crystal  space group  system  functional  result
La3InC  Pm-3m  wavelength: 555, thickness: 200  DFT-PBEsol  plasma energy (minimum over polarisation directions) 2.85 eV; median-to-maximum ratio of the plasma frequencies along the three principal axes 1; R(555 nm) 53 %; localised surface plasmon Q factor (−ε<sub>1</sub>/ε<sub>2</sub>) for 555 nm light 0.16; color coordinate L* 78.3; redness (a*) -2
perovskite calcium iridate  -  -  DFT-r2SCAN  plasma energy (minimum over polarisation directions) 1.68 eV; median-to-maximum ratio of the plasma frequencies along the three principal axes 0.91; flat-surface absorptance averaged over the solar spectrum 68 %; visible light transmittance of a film 10 nm thick 56 %; localised surface plasmon Q factor (−ε<sub>1</sub>/ε<sub>2</sub>) for 633 nm light 0.00; R(633 nm) 24 %
Sc<sub>5</sub>As<sub>4</sub>S  Immm  -  DFT-r2SCAN  plasma energy (minimum over polarisation directions) 3.41 eV; median-to-maximum ratio of the plasma frequencies along the three principal axes 0.96; flat-surface absorptance averaged over the solar spectrum 60 %; visible light transmittance of a film 200 nm thick 0.00 %; localised surface plasmon Q factor (−ε<sub>1</sub>/ε<sub>2</sub>) for 555 nm light 0.00; R(555 nm) 39 %
ScTiN2  R-3m  -  DFT-r2SCAN  plasma energy (minimum over polarisation directions) 5.61 eV; median-to-maximum ratio of the plasma frequencies along the three principal axes 1; flat-surface absorptance averaged over the solar spectrum 46 %; visible light transmittance of a film 10 nm thick 70 %; localised surface plasmon Q factor (−ε<sub>1</sub>/ε<sub>2</sub>) for 633 nm light 0.10; R(633 nm) 25 %